gaseous CH2F, name: fluoromethyl radical; r²SCAN-D4//ωB97X-D3(BJ) (remark: not checked against measurements); IE_v 9.71 eV; anion VDE 0.78 eV
gaseous Ge(CH2SiMe3)Cl3, name: trichloro(trimethylsilylmethyl)germane; PBE0-D3(BJ)//ωB97X-D3(BJ) (remark: not checked against measurements); IE_v 10.10 eV; AIE 9.41 eV; adiabatic electron affinity (AEA) 1.31 eV; anion VDE 3.15 eV
gaseous CF2Br2, name: dibromodifluoromethane; ωB97M-V//ωB97X-D3(BJ); IE_v 10.96 eV; AIE 10.58 eV
gaseous CoFCl, name: chlorofluorocobalt; B2GP-PLYP-D3(BJ)//ωB97X-D3(BJ) (remark: not checked against measurements); IE_v 11.07 eV; AIE 10.88 eV
gaseous MoF5, name: molybdenum pentafluoride; ωB97M-V//ωB97X-D3(BJ) (remark: not checked against measurements); IE_v 10.62 eV; AIE 10.23 eV; vertical electron affinity (VEA) 2.66 eV; adiabatic electron affinity (AEA) 3.35 eV; anion VDE 3.94 eV
gaseous VOCl3, name: trichlorooxovanadium; PBE0-D3(BJ)//ωB97X-D3(BJ) (remark: not checked against measurements); IE_v 11.60 eV; AIE 11.42 eV; vertical electron affinity (VEA) 2.96 eV; adiabatic electron affinity (AEA) 3.53 eV; anion VDE 4.01 eV
gaseous GaMe2(NEt2), name: (diethylamido)dimethylgallium; B2GP-PLYP-D3(BJ)//ωB97X-D3(BJ); IE_v 7.73 eV
gaseous BCl3(NCMe), name: (acetonitrile)trichloroboron; PBE0-D3(BJ)//ωB97X-D3(BJ) (remark: not checked against measurements); IE_v 9.69 eV; AIE 9.37 eV; adiabatic electron affinity (AEA) 1.40 eV; anion VDE 3.16 eV
gaseous SnH3(iPr), name: trihydrido(isopropyl)tin; r²SCAN-D4//ωB97X-D3(BJ) (remark: not checked against measurements); IE_v 9.22 eV; adiabatic ionisation energy (cation relaxes to weakly associated fragments) 8.16 eV
gaseous Pt(CO)4, name: tetracarbonylplatinum; B2GP-PLYP-D3(BJ)//ωB97X-D3(BJ) (remark: not checked against measurements); IE_v 9.42 eV; adiabatic electron affinity (anion is a weakly bound complex of fragments) 0.69 eV; vertical photodetachment energy of the anion (loosely associated fragments) 1.43 eV
gaseous MoF4(NH2), name: amidotetrafluoromolybdenum; B2GP-PLYP-D3(BJ)//ωB97X-D3(BJ) (remark: not checked against measurements); IE_v 9.55 eV; AIE 9.33 eV; vertical electron affinity (VEA) 1.79 eV; adiabatic electron affinity (AEA) 2.45 eV; anion VDE 2.97 eV
gaseous SnCl2(NH3), name: amminedichlorotin; PBE0-D3(BJ)//ωB97X-D3(BJ) (remark: not checked against measurements); IE_v 9.07 eV; AIE 8.65 eV; adiabatic electron affinity (anion is a weakly bound complex of fragments) 0.97 eV; vertical photodetachment energy of the anion (loosely associated fragments) 1.98 eV
gaseous SnMe3(NH2), name: amidotrimethyltin; ωB97M-V//ωB97X-D3(BJ) (remark: not checked against measurements); IE_v 8.88 eV; AIE 8.17 eV
gaseous AlCl3(AsH3), name: (arsine)trichloroaluminium; r²SCAN-D4//ωB97X-D3(BJ) (remark: not checked against measurements); IE_v 10.30 eV; adiabatic electron affinity (AEA) 1.12 eV; anion VDE 2.46 eV
gaseous BF(NH2), name: amidofluoroboron; B2GP-PLYP-D3(BJ)//ωB97X-D3(BJ) (remark: not checked against measurements); IE_v 8.83 eV; AIE 7.17 eV; vertical electron affinity (VEA) 0.11 eV; adiabatic electron affinity (AEA) 0.32 eV; anion VDE 0.62 eV
gaseous InF3(NCMe), name: (acetonitrile)trifluoroindium; ωB97M-V//ωB97X-D3(BJ) (remark: not checked against measurements; probably too low, as the hole spreads too widely); IE_v 12.54 eV
gaseous TiCl3I, name: trichloroiodotitanium; r²SCAN-D4//ωB97X-D3(BJ); IE_v 9.93 eV
gaseous SbS2, name: antimony disulfide; CCSD(T)//ωB97X-D3(BJ) (remark: not checked against measurements); IE_v 9.17 eV; adiabatic ionization energy (rearranged cation) 7.46 eV; vertical electron affinity (VEA) 3.17 eV; adiabatic electron affinity (AEA) 3.44 eV; anion VDE 3.53 eV
gaseous GeHMeCl2, name: dichloro(methyl)germane; PBE0-D3(BJ)//ωB97X-D3(BJ) (remark: not checked against measurements); IE_v 10.69 eV; AIE 10.38 eV; adiabatic electron affinity (AEA) 0.81 eV; anion VDE 2.80 eV
gaseous RuO2Br2, name: dibromodioxoruthenium; r²SCAN-D4//ωB97X-D3(BJ) (remark: not checked against measurements); IE_v 9.53 eV; AIE 9.39 eV; vertical electron affinity (VEA) 2.70 eV; adiabatic electron affinity (AEA) 3.26 eV; anion VDE 3.31 eV
gaseous MoCp(NH2)2, name: diamido(cyclopentadienyl)molybdenum; PBE0-D3(BJ)//ωB97X-D3(BJ) (remark: not checked against measurements; a ground state's spin is unsure); IE_v 6.22 eV; AIE 5.88 eV; vertical electron affinity (VEA) 0.13 eV; adiabatic electron affinity (AEA) 0.31 eV; anion VDE 0.34 eV
gaseous Te(NMe2)(OH), name: (dimethylamido)(hydroxo)tellurium; CCSD(T)//ωB97X-D3(BJ) (remark: not checked against measurements); IE_v 8.18 eV; AIE 7.57 eV; adiabatic electron affinity (AEA) 0.64 eV; anion VDE 1.84 eV
gaseous SiH3O, name: siloxy radical; ωB97M-V//ωB97X-D3(BJ) (remark: not checked against measurements); IE_v 11.40 eV; adiabatic ionization energy (rearranged cation) 6.13 eV; vertical electron affinity (VEA) 2.67 eV; anion VDE 3.58 eV
gaseous TaClBr2, name: dibromochlorotantalum; r²SCAN-D4//ωB97X-D3(BJ) (remark: not checked against measurements; a ground state's spin is unsure); IE_v 7.46 eV; AIE 7.22 eV; vertical electron affinity (VEA) 1.36 eV; adiabatic electron affinity (AEA) 1.54 eV